Computed values

## ordered BaSe0.75Te0.25 (#139)
WC results
computed Eg: 1.63 eV

## TiMo2SiC4 (P3m1)
HSE06 results
lowest optical-branch frequency at the BZ center (negative for an imaginary mode): 117.3 1/cm

## Al2ScN3 (#156)
GLLB-SC results
computed Eg: 5.34 eV

## Mo3SSe4Te (#8), (100) in-plane biaxial strain of -2.4%
rVV10 results
cell volume per atom: 21.3 Å³/atom

## Zn2CuAu2Hf (#12)
PBEsol results
electronic density of states near the Fermi level (within about 0.4 eV): 0.472 states/eV per atom
maximum zone-centre phonon frequency ω_max of the modelled cell: 203.2 1/cm

## BiAu2LiCl6 (#148)
r2SCAN results
E_f: -0.88 eV/atom

## TaSc2LiO6 (#14)
LDA results
remark: doubtful
hole effective mass (harmonic mean over directions): 2.292 m_e

## InPO4 (#82)
B1WC results
computed minimum direct energy gap: 5.592 eV

## HfTa2Nb3N6 (P-6m2)
OFR2 results
electronic density of states near the Fermi level (within about 0.4 eV): 0.226 states/eV per atom

## PdMn7 (Fm-3m), -3% biaxial strain in the (001) plane
PBEsol results
remark: doubtful; without LO-TO splitting
maximum zone-center phonon frequency (no LO-TO splitting): 341 1/cm

## Sr3CaO4 (Pm-3m), -0.5% uniaxial strain along [001]
HSE06 results
cell volume per atom: 16.4 Å³/atom

## NiPdLaP2 (#119)
MACE-MPA-0 (machine-learned potential) results
second-order elastic constant C44: 58.58 GPa
polycrystalline Poisson's ratio ν (Hill average): 0.328
longitudinal acoustic velocity (polycrystalline average): 5.196 km s⁻¹
polycrystalline shear wave velocity: 2.631 km s⁻¹
elastic-constant Debye temperature TD: 344.7 K